When tetragonal Na₂Ag₅CuO₈ (P-4m2) is calculated with DFT (r2SCAN) (remark: the crystal is unstable), the energy required to liberate one O₂ molecule is 0.27 eV per molecule.
When hexagonal La₁₂Ru₃₆Si₂₃C (P-6m2) is calculated with DFT (PBEsol), the calculated band gap Eg is 0.0 eV.
We ran DFT (r2SCAN) on the (001) surface of orthorhombic CaTe₂O₅ (Pbcn) and found that its ionisation energy is 5.6 eV.
We ran DFT (r2SCAN) on the (010) surface of orthorhombic ZrTiSi₃Se (Cmcm) and found that its surface energy γ is 0.1 J m⁻².
When the (015) surface of TaPd2 (Immm) is calculated with DFT (r2SCAN), the work function Φ is 4.6 eV.
We ran r2SCAN+rVV10 on trigonal (N₂O)(PF₅)₇ (P3m1) and found that its calculated minimum direct band gap is 7.00 eV.
We ran DFT (r2SCAN) on trigonal Tm₇P₃S₆ (P-31m) and found that its r2SCAN electronic dielectric constant is 7.91.
When triclinic V₂O₅·3H₂O (P1) is calculated with r2SCAN+rVV10, the volume per atom is 10 Å³/atom.
When Cu2GaO4 (I41/amd) is calculated with DFT (r2SCAN), the ΔEf is -1.1 eV atom⁻¹.
We ran DFT (r2SCAN) on tetragonal Li₃Cu₂Al₅S₁₀ (I-42d) and found that its electron DOS mass is 0.44 m₀, its DOS effective mass md* for holes is 8.56 m₀, its smallest splitting between the lowest and next conduction bands near the conduction band minimum is 0.00 eV, its electron effective mass in the lightest direction is 0.37 m₀, its heaviest principal electron mass is 0.64 m₀ and its absolute CBM offset between spin channels is 0.00 eV.
When the neutral point defect V_{N} in tetragonal CaGaN (P4/nmm) (nitrogen-rich environment) is calculated with DFT (r2SCAN), the defect formation enthalpy ΔHf is 1.4 eV.
We ran r2SCAN+rVV10 on the (001) surface of monoclinic SiTe₂ (P2₁/c) and found that its ionisation energy is 5.2 eV.
When monoclinic LiMg₇Hg₂₃BS₃₂ (Cm) is calculated with HSEsol, the volume per atom is 24 Å³/atom.
We ran r2SCAN+rVV10 on cubic Cs₆Ga₁₇Ge₄As₁₃ (F-43m) and found that its ΔEf is -0.4 eV atom⁻¹.
We ran hybrid DFT (HSE06) on monoclinic Ru₃BiSb₅ (Pc) and found that its calculated band gap Eg is 0.4 eV.
We ran DFT (r2SCAN) on rhombohedral WSi₂P₄ (R3m) and found that its volume per atom is 19 Å³/atom.
When monoclinic Dy₂MgGeO₆ (P2₁/c) is calculated with hybrid DFT (HSE06), the high-frequency dielectric constant is 3.78, the frequency of the lowest Γ-point optical mode is 90 cm^-1 and the max. Gamma-point phonon frequency (incl. LO/TO splitting) is 702 cm^-1.
When the (001) surface of CsAl2SbTe2 (P-4m2) is calculated with r2SCAN+rVV10, the surface energy γ is 0.4 J m⁻².
When monoclinic ordered Sb₂Te₀.₅Se₂.₅ (Cm) is calculated with hybrid DFT (HSE06), the calculated minimum direct band gap is 0.90 eV.
We ran r2SCAN+U on triclinic Ba₁₆BeV₇F₄₈ (P-1) and found that its calculated band gap Eg is 3.0 eV.
We ran r2SCAN+U+rVV10 on TlVO3 (P21/m) and found that its compression modulus is 35 GPa.
We ran r2SCAN+rVV10 on orthorhombic Cs₂CuTaSe₄ (Pmmn) and found that its calculated minimum direct band gap is 2.14 eV.
When Be on Al's site in ZnAlNS (Pca21) is calculated with a hydrogen-like model (on r2SCAN's band mass) (remark: a hydrogen-like estimate), the acceptor energy level EA measured from the top of the valence band is 0.12 eV and the depth of the defect's deepest level from the nearer band edge is 0.12 eV.
When rhombohedral Sr₂La₂O₅ (R-3m) is calculated with hybrid DFT (HSE06), the calculated minimum direct band gap is 5.03 eV.